Computed values

Formula & Symmetry & Functional & Mass per unit volume [g/cm³] & Energy relative to competing phases [meV per atom] & Cohesion energy [eV atom⁻¹] & Electronic density of states at the Fermi level N(E$_{F}$) [per eV per atom] \\
\hline
Pa1 Ru3 Sc3 & No. 148 & r2SCAN & 8.78 & 175 & 5.77 & 0.76 \\